Computed values

Mg on Si's site next to a vacancy of N in beta-Si3N4 in P63/m (charge -2, spin 1/2, on the N site with 3 Si at a mean 1.73 Å, about Cs symmetry, nucleus: N with 3 Si at 1.72 to 1.78 Å, 1.78 Å from the atom with the most spin) was studied in DD-PBE0 on HSE06 geometries, where its isotropic ¹⁴N hfcc equals 7.93 MHz, its ¹⁴N anisotropic hyperfine constant b (A∥ = a + 2b) equals 0.62 MHz, its ¹⁴N nuclear quadrupole coupling constant equals -2.37 MHz and its Voronoi spin population of the atom equals 0.011 electrons.